DFT results

When CHOH adsorbed on Mo(110) precovered with 1.1 PhMe per nm² (1.75 nm² cell) is calculated with r²SCAN+rVV10//rev-vdW-DF2 (remark: the same calculation in rev-vdW-DF2 missed its lab check on clean surfaces), the formation energy (against CH4(g), H2O(g) and H2(g)) is 1.13 eV.
We ran HISS on a near-interface V_As in a pseudomorphic Al₀.₂₅Ga₀.₇₅As/GaAs(001) heterostructure (2.1 Å into the Al0.25Ga0.75As from interface 1, at a site bonded to 1 Al + 3 Ga, Fermi level at the VBM of GaAs, against grey As) (remark: one site in one model; not checked against measurements) and found that its formation energy (charge +3) is 3.26 eV, its formation energy (charge +2) is 3.47 eV, its formation energy (charge +1) is 3.47 eV and its formation energy (charge 0) is 4.42 eV.
When Co/Si-terminated CoSi₂(110) with adsorbed SiClI is calculated with rev-vdW-DF2 (remark: this method missed its lab check), the formation energy (against HCl(g), SiH4(g), HI(g) and H2(g)) is -2.62 eV.
We ran optB88-vdW//rev-vdW-DF2 on NH2 adsorbed on Ir(111) precovered with 1.9 CH2CHCH2 per nm² (1.03 nm² cell) (remark: the same calculation in rev-vdW-DF2 missed its lab check on clean surfaces) and found that its formation energy (against NH3(g) and H2(g)) is -0.29 eV and its change in adsorption energy from the clean surface (positive if weaker) is 0.18 eV.
We ran rev-vdW-DF2 on Al/Ru-terminated RuAl(110) with adsorbed C2 (remark: this method missed its lab check) and found that its formation energy (against CH4(g) and H2(g)) is 3.23 eV.
We ran rev-vdW-DF2 on the Ru(101̄1) slab with adsorbed Al(acac)(CH₃) (acac: acetylacetonate) (remark: this method missed its lab check) and found that its formation energy (against Al(s), CH4(g), H2O(g) and H2(g)) is 1.20 eV.
We ran rev-vdW-DF2 on Al(CH₃)₂* on Al-terminated θ-CuAl₂(001) with 6.8 I* per nm² already present (1.46 nm² cell) (remark: this method missed its lab check on clean surfaces) and found that its formation energy (against Al(s), CH4(g) and H2(g)) is 0.45 eV.
We ran RPBE//rev-vdW-DF2 on dmap adsorbed on Ni-terminated δ-Ni2Si(100) (axes b < a < c) precovered with 15.3 Si per nm² (1.05 nm² cell, dmap: 1-dimethylamino-2-propoxide) (remark: the same calculation in rev-vdW-DF2 missed its lab check on clean surfaces) and found that its formation energy (against CH4(g), H2O(g), NH3(g) and H2(g)) is 5.16 eV and its change in adsorption energy from the clean surface (positive if weaker) is -0.08 eV.
When SiH₂I adsorbed at Ni/Si-terminated NiSi(111) with 1.9 nm⁻² of pre-adsorbed dmap (1.54 nm² cell, dmap: 1-dimethylamino-2-propoxide) is calculated with rev-vdW-DF2 (remark: this method missed its lab check on clean surfaces; the layer has a lower arrangement that the search missed), the formation energy (against SiH4(g), HI(g) and H2(g)) is -1.84 eV.
When interstitial O near the interface of amorphous HfO2 on amorphous In2O3 (2.5 Å into the amorphous HfO2 from interface 1, bonded to 2 Hf + 1 O at charge +2, bonded to 3 Hf at charge -2, Fermi level at the VBM of amorphous In2O3, against O2 molecules) is calculated with HISS (remark: one site in one model; includes a wider rearrangement of the stack; the defect moves or rebonds away from this site; not converged with the cell's size; its depth differs with its charge; not checked against measurements), the formation energy (charge -2) is 3.32 eV.
We ran HSE06 on H_i near the SiO₂/4H-SiC(11̄00) interface (1.8 Å into the 4H-SiC from interface 2, bonded to 1 Si at charge +1, bonded to 1 Si at charge -1, Fermi level at the VBM of 4H-SiC, against H2 molecules) (remark: one site in one model; includes a wider rearrangement of the stack; involves a charge that breaks a bond of the interface's own; the defect moves or rebonds away from this site; not checked against measurements) and found that its formation energy (charge 0) is 1.27 eV and its formation energy (charge -1) is 3.30 eV.
We ran r²SCAN+rVV10//rev-vdW-DF2 on C2H5 adsorbed on Rh(111) precovered with 5.0 I per nm² (1.01 nm² cell) (remark: the same calculation in rev-vdW-DF2 missed its lab check on clean surfaces; the slab's lower magnetic state isn't used) and found that its formation energy (against CH4(g) and H2(g)) is 1.57 eV and its change in adsorption energy from the clean surface (positive if weaker) is 0.62 eV.
We ran HISS on V_Ge near the interface of HfO₂/SiO₂ on Si₀.₇₅Ge₀.₂₅(001) strained to Si (4.5 Å into the Si0.75Ge0.25 from interface 4, the lower (001) face of Si0.75Ge0.25 against SiO2, at a site bonded to 1 Ge + 3 Si, Fermi level at the VBM of Si0.75Ge0.25, against Ge) (remark: one site in one model; a nearby site is lower; a lower state of another sort isn't counted; not checked against measurements) and found that its formation energy (charge 0) is 4.39 eV.
When atomic H adsorbed on Co/Si-terminated CoSi(100) precovered with 1.3 iPr-amd per nm² (1.56 nm² cell, iPr-amd: N,N'-diisopropylacetamidinate) is calculated with optB88-vdW//rev-vdW-DF2 (remark: the same calculation in rev-vdW-DF2 missed its lab check on clean surfaces), the formation energy (against H2(g)) is -0.21 eV.
We ran HISS on Ga at the Al site near the Al₀.₂₅Ga₀.₇₅N(0001) interface with Al₂O₃ on top (1.7 Å into the amorphous Al2O3 from interface 1, the Ga face, (0001), of Al0.25Ga0.75N against Al2O3, at a site bonded to 5 O, Fermi level at the VBM of Al0.25Ga0.75N, against α-Ga and fcc Al) (remark: one site in one model; a hybrid's energy for a metal is a doubtful reference; not checked against measurements) and found that its formation energy (charge 0) is 2.82 eV, its formation energy (charge -1) is 8.23 eV and its formation energy (charge -2) is 12.44 eV.
We ran optB88-vdW//rev-vdW-DF2 on Cu(acac) adsorbed on Al/Cu-terminated η2-CuAl(001) (axes b < c < a) (acac: acetylacetonate) (remark: the same calculation in rev-vdW-DF2 missed its lab check) and found that its formation energy (against Cu(s), CH4(g), H2O(g) and H2(g)) is 3.03 eV.
We ran RPBE on r²SCAN geometries on a neutral Al vacancy in IrAl in Pm-3m (remark: not checked against measurements) and found that its formation energy (against bulk Al) is 1.24 eV.
We ran r2SCAN on Ge on Si's site near the interface of SiO2 on Si0.75Ge0.25(001) strained to Si (1.8 Å into the amorphous SiO2 from interface 2, at a site bonded to 4 O, Fermi level at the VBM of Si0.75Ge0.25, against Ge and Si) (remark: one site in one model; not checked against measurements) and found that its formation energy (charge 0) is 3.30 eV.
When Ga on Si's site near the interface of SiO2 on the polar faces of GaN (1.3 Å into the amorphous SiO2 from interface 2, the N face, (000-1), of GaN against SiO2, at a site bonded to 1 N + 3 O, Fermi level at the VBM of GaN, against α-Ga and Si) is calculated with HSE06 (remark: one site in one model; a hybrid's energy for a metal is a doubtful reference; not checked against measurements), the formation energy (charge +1) is 2.67 eV, the formation energy (charge 0) is 4.23 eV and the formation energy (charge -1) is 4.95 eV.
When extra C atom at an interstitial site near the amorphous SiO₂/amorphous InGaZnO₄ interface (1.4 Å into the amorphous InGaZnO4 from interface 2, bonded to 1 Ga + 2 O at charge +2, bonded to 2 O + 1 Zn at charge 0, Fermi level at the VBM of amorphous InGaZnO4, against graphite) is calculated with r2SCAN (remark: one site in one model; includes a wider rearrangement of the stack; not checked against measurements), the formation energy (charge +1) is 1.39 eV.
We ran r²SCAN+rVV10//rev-vdW-DF2 on Mo(CH3NCH2)(N(CH3)2)3 adsorbed on Mo/Si-terminated tetragonal MoSi2(110) (remark: the same calculation in rev-vdW-DF2 missed its lab check) and found that its formation energy (against Mo(s), CH4(g), NH3(g) and H2(g)) is 6.23 eV.
We ran HSE06 on low-density a-InGaZnO₄ (5.53 g/cm³) with interstitial O (at a site where it rests at charge 0 as a peroxide ion, with O bonded to Ga at 1.94 Å, In at 2.19 Å, and O bonded to Ga at 2.02 Å, In at 2.14 Å, Fermi level at the conduction band minimum, against ½O2) (remark: a learned potential made the glass; not checked against measurements, and a related check on crystals missed; one site in one model) and found that its formation energy (charge 0) is 0.90 eV and its formation energy (charge -2) is -1.36 eV.
When CH₂NCH adsorbed on silicon-terminated IrSi(011) (lattice axes b < a < c) with a precoverage of 7.6 Si per nm² (1.57 nm² cell) is calculated with r²SCAN+rVV10//rev-vdW-DF2 (remark: the same calculation in rev-vdW-DF2 missed its lab check on clean surfaces), the formation energy (against CH4(g), NH3(g) and H2(g)) is 1.63 eV and the change in adsorption energy from the clean surface (positive if weaker) is -1.16 eV.
We ran r²SCAN+rVV10//rev-vdW-DF2 on CH3CC adsorbed on Al-terminated NiAl(100) (remark: the same calculation in rev-vdW-DF2 missed its lab check) and found that its formation energy (against CH4(g) and H2(g)) is 3.28 eV.